Calculations on a (201) slab of barium metaniobate [No. 51] with r²SCAN (remark: may be polar) yield a surface energy γ of 0.91 J m⁻².